| compound | functional | specific interfacial energy [J/m²] |
|---|---|---|
| PdH on ZnO(10-10) | r2SCAN | 0.69 |
| Mo on InAlP2(001) | r2SCAN | 0.68 |
| Nb3Ge on Ge(110) | r2SCAN | 0.67 |
| AlGaN2(0001) contacted by Au | r2SCAN | 1.27 |
| GaN(000-1) contacted by NiB | r2SCAN | 1.53 |
| ZnO(10-10) contacted by MgCu2 | r2SCAN | -2.61 |
| InP(001) contacted by La5Si3 | r2SCAN | -1.73 |
| VB on 4H-SiC(0001) | r2SCAN | 3.11 |
| Cd2SeTe(001) contacted by Mo | r2SCAN | 1.52 |
| 3C-SiC(001) contacted by C49-TiSi2 | r2SCAN | 2.30 |
| c-BN(110) contacted by MoSi2 | r2SCAN | 4.57 |
| PdSi on Si(001), with segregated Ga | r2SCAN | 0.94 |
| O-terminated diamond(001) contacted by Er3Si5 | r2SCAN | -3.54 |
| 4H-SiC(0001) contacted by Pd3P | r2SCAN | 1.06 |
| AlGaAs2(110) contacted by Ca2N | r2SCAN | -0.27 |
| O-terminated diamond(001) contacted by Sc2Pt | r2SCAN | -5.50 |